First-principles data

Q: What does B3LYP-D4/C-PCM with no outer waters give for [ReO3(H2PO4)(H2O)2]⁰(aq) (distorted octahedral, singlet, ligand bound by 1 phosphoryl O, protonated at phosphoryl O ×2; ligand, in any protonation state: phosphate)?
A: The highest harmonic vibrational frequency is 3778 1/cm.

Q: What does B3LYP-D4/C-PCM with no outer waters give for TiF(OH)(H2O)4⁺ (aq) (octahedral, spin multiplicity 2)?
A: The highest harmonic vibrational frequency is 3852 1/cm.